DFT results

crystal  case  theory  remark  result
otherwise H-covered Ge(001)-2×1, with one C atom as the first atom's partner in its dimer  reaction Cl* + H* → HCl(g) (recombinative desorption) at neighbouring atoms of two dimers in one row (Ge-Cl and Ge-H), 2.56 nm² cell  r2SCAN+rVV10  not checked against measurements  E_rxn to fully separated products 2.41 eV
N on Se's site beside a vacancy of Se across the layer in free-standing monolayer 2H-MoSe₂  -  rev-vdW-DF2  a lower bound, as the guest's own compounds aren't counted; not checked against measurements  neutral-state formation energy, Mo-rich, relative to N₂ gas for N 1.26 eV; neutral-state formation energy, Se-rich, relative to N₂ gas for N 3.11 eV